Simulation summary

| Formula | Space group | System | Theory | Remark | Result |
|---|---|---|---|---|---|
| hexagonal cadmium selenide | - | interstitial Si atom (Si_i) | DFT-HSE06 | the guest may have taken a host atom's site | nearest-neighbour distance dNN of Si (neighbour: Se), charge +4 2.28 Å |
| amorphous oxide of In and Zn in the atomic ratio 5:1 | - | In atom (bonded to 6 O at 2.08 to 2.31 Å), undefected host, quenched structure no. 1 | r2SCAN with semicore states | such values missed their lab check, which had only other elements; a learned potential made the glass | quadrupole coupling constant C_Q of ¹¹⁵In 224 MHz |
| N2H4 on the AlN(0001) surface with 3/4 ML NH2 and 1/4 ML NH3 on the top Al atoms | - | molecularly adsorbed at 1.00 per nm² | HSE06-D3//r2SCAN+rVV10 | not checked against measurements; the slab has an unscreened polarization field | E_ads (negative for stable adsorption) -0.37 eV |
| indium gallium zinc oxide | R3m, no. 160 | interstitial B atom (B_i) | DFT-r2SCAN | - | net atomic charge of B from Bader analysis, defect charge state +3 2.40 e |
| amorphous oxide of Ga and Zn in the atomic ratio 1:2 | - | Zn atom (bonded to 4 O; 3.26 Å from the defect) at interstitial H (charge -1; as a hydroxyl; nearest metals Zn at 2.5 Å, Zn at 2.7 Å, Zn at 2.8 Å, Ga at 2.9 Å and Ga at 3.0 Å) | LAK on r2SCAN geometries | such values missed their lab check; a learned potential made the glass; it may ionize in a larger cell; metals trap two of the electrons, and in HSE06 such forms are almost never as stable as charge +1 | ⁶⁷Zn quadrupole coupling C_Q (eQV_zz/h) 23.7 MHz |
| gas-phase DEA reaction C2H5F + e⁻ → CH3CHF⁻ + H | - | parent molecule: fluoroethane | CCSD(T)//ωB97X-D3(BJ) | not checked against measurements | thermochemical reaction threshold ΔE(0 K) 4.12 eV |
| RuO4* → RuO3* + O* on Ru(0001) precovered with 7.9 CO/nm² | - | 1.02 nm² surface supercell | r2SCAN+rVV10//rev-vdW-DF2 | the same calculation in rev-vdW-DF2 missed its lab check on clean surfaces' barriers; the top lies below the separated reactants or products | transition-state energy relative to the separately adsorbed products 1.05 eV; saddle-point energy with respect to the gaseous reactant -4.24 eV |
| gas-phase reaction WF6 + SiH(OSiH3)3 → WHF5 + SiF(OSiH3)3 | - | second reactant: a molecular model of a hydride; surface modeled: silica | r2SCAN-D4//ωB97X-D3(BJ) | not checked against measurements | activation enthalpy ΔH‡ at 298 K for the singlet pathway from isolated reactants 83.8 kJ/mol |
| a free-standing (001) film of 6 cation layers cut from polar orthorhombic (Pca21) Hf0.5Zr0.5O2 | - | polar axis c, Hf and Zr in alternate planes, with 1 H2O taken up on each face per 26 Å² cell, faces named by its polarization as cut | PBEsol on r2SCAN+rVV10 geometries | not checked against measurements; the film left that phase as it relaxed, and what it became depends on the search | surface excess energy per unit area relative to the parent crystal and gaseous H2O at 0 K, averaged over both sides 0.488 J/m2; relative energy (references: bulk monoclinic P21/c and free H2O, 0 K) 190.1 meV per cation |
| amorphous In-Ga-Zn-O (In:Ga:Zn = 2:1:2) | - | In atom (with a share of the trapped electrons; neighbours O at 2.09, 2.15, 2.26 and 2.35 Å; nearest metal In at 2.81 Å; 2.55 Å from the defect) at interstitial H (charge -1; as a hydroxyl; nearest metals Zn at 2.3 Å, Zn at 2.4 Å, In at 2.5 Å, In at 2.7 Å and In at 3.3 Å) | DFT-r2SCAN | not checked against measurements; a learned potential made the glass; metals trap two of the electrons, and in HSE06 such forms are almost never as stable as charge +1; includes a lasting rearrangement of the glass; without the cell's charged background, about 0.2 eV higher per unit of positive charge; with the core hole its sign may differ | In 1s binding energy shift in the initial-state approximation, relative to the In mean in the pristine film 0.04 eV; change in the atom's initial-state In 1s binding energy on introducing the defect 0.43 eV |
| TiCl4 on θ-TaN(0001) with a full NH layer in place of the next N layer | - | molecularly adsorbed at 1.12 per nm² | r2SCAN+rVV10 | an idealized termination | surface distortion energy 0.02 eV; adsorbate strain energy (distortion/interaction analysis) 0.12 eV; interaction term of the adsorption energy, with adsorbate and surface in their deformed geometries -1.06 eV; nonlocal dispersion contribution to the adsorption energy -0.36 eV; adsorption ΔZPE -0.01 eV; highest harmonic wavenumber of the adsorbate 483 cm-1 |
| ZnO in the P63mc structure containing 8.8×10²⁰ indium impurities per cubic centimeter on 2.08% of the zinc lattice positions | - | periodically repeated neutral dopants, lattice constants fixed at the undoped r2SCAN values, no SOC | HSE06 on r2SCAN geometries | not checked against measurements | εF − εc 1.008 eV |
| gaseous BeH2 | - | name: beryllium dihydride | CCSD(T)//ωB97X-D3(BJ) | not checked against measurements | vertical ionization energy 12.05 eV; IE_ad (cation made up of loosely associated fragments) 10.56 eV |
| N vacancy with added F near the interface of pseudomorphic Al0.25Ga0.75N on GaN(0001) | - | 1.6 Å inside GaN from interface 1, Al0.25Ga0.75N/GaN on the (0001) Ga face | DFT-r2SCAN | one site in one model; not checked against measurements | passivation reaction energy relative to F2 molecules, with the Fermi level at GaN midgap (negative if exothermic) -4.29 eV; passivation reaction energy (negative if exothermic) from HF, releasing 1/2 H2 (Fermi level at mid-gap of GaN) -1.47 eV |
| TiN(111), with a full layer of O in the places of the next N, and H on one O in three | - | tetrakis(dimethylamido)hafnium adsorbed on a full inhibitor layer of trimethoxy(propyl)silane (bound by Si(nPr)(OMe)3 + H* → SiC5H13O2* + CH4O; 1.8 per nm²), 1.62 nm² cell | r2SCAN+rVV10 | - | minimum distance between hydrogen atoms of the molecule and hydrogen atoms of the inhibitors 2.13 Å; height of the precursor's Hf relative to the undisturbed layer's topmost non-H atom 0.7 Å; total Bader charge of the adsorbed molecule 0.03 e |
| Mn substituting for Sc at the Σ5 (210)[001] symmetric tilt grain boundary in L12 Al3Sc | - | 2.68 solute atoms per nm² | PBEsol + Landauer transport | the same calculation in r2SCAN missed its lab check on pure metals' clean boundaries; what a magnetic solute adds depends strongly on the functional; may not be converged | spin-resolved specific resistance (spin up) 4.07 fΩ m²; spin-down channel area-specific resistance 3.62 fΩ m² |